r2SCAN shifted to the HSE06 gap + SOC predicts that orthorhombic YbCN2 (Pnma) has a long-wavelength refractive index of 2.46, a high-frequency dielectric constant of 6.07, an optical constant n at 589 nm of 3.24, a zero-frequency electronic birefringence Δn(0) of 0.429, a Δn at 589 nm of 0.525 and an energy at which direct absorption first reaches 1 per micrometre of 2.14 eV.
DFT (r2SCAN) gives SmYO2S (P3m1) an energy separation ΔE to the next valence band of 0.00 eV.
r2SCAN+rVV10 predicts that BaYTe2 (R3m) has an interband contribution to ε_2 at 0.5 eV of 4.4, an interband contribution to ε_2 at 0.75 eV of 17, an interband contribution to ε_2 at 1 eV of 8.9, an interband contribution to ε_2 at 1.25 eV of 4.3, an interband contribution to ε_2 at 1.5 eV of 3.0 and an interband contribution to ε_2 at 2 eV of 1.2.
DFT (r2SCAN) gives orthorhombic Ni2Pt5Zn (Pbam) an electronic density of states N(E_F) with SO coupling of 0.78 per eV per atom and a cohesive energy including spin-orbit coupling of 4.75 eV atom⁻¹.
r2SCAN+rVV10 predicts that triclinic NbP2Se6 (P1) has a hole eff. mass (22° from bc-plane normal) of 2.0 mₑ, an effective hole mass along a direction 22 degrees from the crystallographic b axis of 3.9 mₑ and an effective mass of holes at an angle of 21° to [01−1] of 6.5 mₑ.
r2SCAN+rVV10 predicts that trigonal Pu3Br7Cl (P3m1) has a Pu 6d PDOS per atom integrated over occupied states of 1.6, a Pu 5f PDOS per atom integrated over occupied states of 5.5, a DOS-weighted average of E − E_F over occupied Pu 5f states of -1.08 eV, a Br 4p PDOS per atom integrated over occupied states of 5.3, a DOS-weighted average of E − E_F over occupied Br 4p states of -4.11 eV and a Cl 3p PDOS per atom integrated over occupied states of 5.3.
DFT (r2SCAN) predicts that trigonal Ta4Nb2W3 (P-3m1) has a Re ε_r at 633 nm wavelength of 0.56 and an ε″(633 nm) of 20.
DFT (r2SCAN) predicts that orthorhombic Sc4ZnS2 (Cmcm) has a volume of 20 Å³ per atom.